Simulation summary

PBEsol, quasi-harmonic to first order predicts that TaW3N (space group P4/nmm) has an average linear thermal expansion coefficient at 300 K (PBEsol) of 4.9 ppm/K, an average linear thermal expansion coefficient from 300 to 1000 K calculated with PBEsol of 5.4 ppm/K, a PBEsol Grüneisen parameter γ at 300 K of 1.80 and a PBEsol temperature derivative of pressure at constant volume at 300 K of 4.86 MPa/K. DFT-PBEsol predicts that La₂CF (space group P3̄m1, No. 164) has a calculated density of 6.00 g/cm³ and a total DOS at the Fermi energy of 0.47 per eV per atom. hybrid DFT (HSE06) gives Ba4BN3H2 (space group R-3m) a computed Eg of 2.24 eV. r2SCAN+rVV10 predicts that BaSiH₆ (space group R3̄m, No. 166) has a calculated density of 3.25 g/cm³ and an E_coh per atom of 2.95 eV/atom. DFT (r2SCAN) gives BaCaTi₂O₆ (space group I4mm, No. 107) an E_form of -3.38 eV/atom. r2SCAN+rVV10 gives Pb₂InSe₂I (space group P3m1, No. 156) a calculated density of 6.98 g/cm³, an energy relative to competing phases of 41 meV per atom and an E_coh per atom of 3.20 eV/atom. r2SCAN with independent particles and rev-vdW-DF2's gap gives SnSb₂Br₂ (space group R3̄m, No. 166) an ion-clamped dielectric constant within the independent-particle approximation (IPA) of 11.27 and a polarization anisotropy of the absorption onset of 0.50 eV. DFT (r2SCAN) gives Mg₄ScO₄N (space group I4/mmm, No. 139) a magnetic moment per atom of 0.00 μB per atom. r2SCAN+rVV10 gives NbOF₃ (space group Cmcm, No. 63) a calculated density of 4.30 g/cm³, an energy relative to competing phases of -42 meV per atom and an E_coh per atom of 5.72 eV/atom. DFT (r2SCAN) predicts that NaRa(CO₃)F (space group P6̄, No. 174) has an E_form of -2.53 eV/atom. r2SCAN, for one domain at 0 K gives BaSnGe₃O₉ (space group P6̄c2, No. 188) a magnitude of d33 along [001] of 0.0 pC/N. r2SCAN+U predicts that Li2CoO2F (space group Cm) has an E_form of -2.17 eV/atom.